Calculated properties

As measured, Li2SiO3 (Cmc21) has a formation enthalpy of -1648.1 kJ/mol (298 K). Within r2SCAN meta-GGA, Li2SiO3 (space group C2221) is found to have a formation energy of -2.7 eV atom⁻¹.